First-principles data

* amorphous SiO2 with 4.1 OH per nm², HfCl4 adsorbed on a full inhibitor layer of (dimethylamino)dimethyl(3,3,3-trifluoropropyl)silane (bound by SiMe2(C2H4CF3)(NMe2) + H* → SiC5H10F3* + C2H7N; 2.1 per nm²), less one molecule per cell,, 1.45 nm² cell, gas at 10 Pa: transition-state theory on ωB97M-V//r²SCAN+rVV10 (remark: not checked against measurements; one patch of a glass that a learned potential made; the slab has a lower form; with estimated vibrations) log10(equilibrium coverage) of the molecularly adsorbed species at 250 °C, as a fraction of sites and with reactions neglected -3.8
* hydroxylated m-ZrO2(-111) slab carrying 4.5 bridging OH per nm², MoO2Cl2 adsorbed on a full inhibitor layer of butanethiol (bound by BuSH + OH* → C4H9S* + H2O; 3.0 per nm²), 1.33 nm² cell: r²SCAN+rVV10 shortest Cl–Zr distance between the molecule and the surface (Cl in the molecule, Zr in the surface) 2.66 angstrom, minimum interatomic distance between Mo of the adsorbed molecule and S of the inhibitor layer 2.51 angstrom, shortest O–Zr distance between the molecule and the surface (O in the molecule, Zr in the surface) 2.25 angstrom, Δz of the precursor's Mo from the undisturbed layer's top heavy atom, positive above it -3.5 angstrom, net Bader charge of the adsorbed molecule -0.36 e
* amorphous MoO3 with 4.1 OH per nm² (a model of molybdenum's native oxide), carrying the product of O-H* + MoF6 → O-MoF5* + HF, reaction MoF5* + H2 → MoHF4* + HF, 1.46 nm² cell, gas at 10 Pa: transition-state theory on rev-vdW-DF2//r²SCAN+rVV10 (remark: not checked against measurements; from a constrained structure, not a true saddle; one patch of a glass that a learned potential made; the precursor's own reaction is doubtful; with estimated vibrations) k_B T² d ln k/dT for the reaction from the adsorbed state at 250 °C 1.54 eV, log10 k_fwd (k_fwd in s⁻¹, adsorbed reactant) at 250 °C -3.4, log10 of the reactive uptake coefficient at 250 °C -16.0
* a-HfO2 with a surface OH coverage of 6.7 per nm², reaction O-H* + HfCl4 → O-HfCl3* + HCl at a full inhibitor layer of benzoic acid (bound by PhCOOH + OH* → C7H5O2* + H2O; 5.0 per nm²), less one molecule per cell,, 1.19 nm² cell, gas at 10 Pa: transition-state theory on HSE06-D3(BJ)//r²SCAN+rVV10 (remark: not checked against measurements; a higher saddle may lie on the way; a surface atom is drawn up, over an unknown barrier; an unconfirmed saddle; one patch of a glass that a learned potential made; the inhibitors move aside, over an unknown barrier; with estimated vibrations) k_B T² d ln k/dT for the reaction from the adsorbed state at 250 °C 0.77 eV, log10 k_fwd (k_fwd in s⁻¹, adsorbed reactant) at 250 °C 4.7, log10 of the reactive uptake coefficient at 250 °C -6.5
* disordered RuO2 layer on Ru(0001), with 3.8 OH per nm² (a model of ruthenium's native oxide), reaction O-H* + Ru(tmm)(CO)3 → O-Ru(CO)3(tmm·H)* (Ru(tmm)(CO)3 = tricarbonyl(trimethylenemethane)ruthenium) at a full inhibitor layer of acetylacetone (enol) (bound by Hacac + OH* → C5H7O2* + H2O; 2.5 per nm²), 1.57 nm² cell, gas at 10 Pa: transition-state theory on optB88-vdW//r²SCAN+rVV10 (remark: not checked against measurements; its electronic state is in doubt; one patch of a glass that a learned potential made; the product can fall back, so it assumes a further step that takes 1 s; with estimated vibrations) log10 of the site-normalized net reaction rate in s⁻¹ at 150 °C, with competing channels neglected -14.8, log10 of the site-normalized net reaction rate in s⁻¹ at 250 °C, with competing channels neglected -14.6, log10 of the site-normalized net reaction rate in s⁻¹ at 350 °C, with competing channels neglected -14.5
* clean (100)-oriented TiN surface, (1,3-cyclohexadiene)(p-cymene)ruthenium adsorbed on a full inhibitor layer of acetylacetone (enol) (bound by Hacac → C5H7O2* + ½ H2; 3.4 per nm²), 1.78 nm² cell, gas at 10 Pa: transition-state theory on rev-vdW-DF2//r²SCAN+rVV10 (remark: not checked against measurements; its electronic state is in doubt; with estimated vibrations) log10(equilibrium coverage) of the molecularly adsorbed species at 250 °C, as a fraction of sites and with reactions neglected -9.7
* clean Pt(111) surface, reaction Ru(EtCp)(NC4H4) → C11H12NRu* + H* (by C-H scission; Ru(EtCp)(NC4H4) = (ethylcyclopentadienyl)(pyrrolyl)ruthenium), 1.07 nm² cell, gas at 10 Pa: transition-state theory on rev-vdW-DF2//r²SCAN+rVV10 (remark: this method missed its lab check on sticking probabilities; a lower, reacted state exists; its electronic state is in doubt) log10 of the site-normalized net reaction rate in s⁻¹ at 150 °C, with competing channels neglected 4.2, log10 of the site-normalized net reaction rate in s⁻¹ at 250 °C, with competing channels neglected 4.2, log10 of the site-normalized net reaction rate in s⁻¹ at 350 °C, with competing channels neglected 4.1, log10 of the site-normalized net reaction rate in s⁻¹ at 450 °C, with competing channels neglected 4.1
* clean Rh(111) surface, reaction MoCl5 → MoCl4* + Cl* at a full inhibitor layer of butanethiol (bound by BuSH → C4H9S* + ½ H2; 7.0 per nm²), less one molecule per cell,, 0.99 nm² cell: r²SCAN+rVV10 (remark: an inhibitor lifts off the surface, over an unknown barrier; includes a rearrangement of the surface; r2SCAN+rVV10's magnetism here may be an artefact; the inhibitors move aside, over an unknown barrier; the reference layer relaxed to a lower form) transition-state Mo–Cl distance (reacting atoms) 2.95 angstrom, transition-state Mo–Rh distance (reacting atoms) 2.56 angstrom, transition-state Cl–Rh distance (reacting atoms) 2.41 angstrom